Crystal & Case & Method & Remark & Result \\
\hline
electron-attachment-induced fragmentation of vapor-phase InH2Cl into InH2⁻ and neutral Cl & - & r2SCAN-D4//ωB97X-D3(BJ) & not checked against measurements & thermochemical threshold energy at 0 K 2.86 eV \\
P21/c HfO2 co-doped with 6.25% La and 6.25% Y on the cation sublattice, charge-compensated by vacancies on 3.12% of O sites & unstressed, disorder represented by a single Hf28La2Y2O62 quasirandom cell & DFT (LDA) & not checked against measurements & shortest edge of the pseudocubic cell 5.091 Å; middle edge of the pseudocubic cell 5.180 Å; longest edge of the pseudocubic cell 5.241 Å \\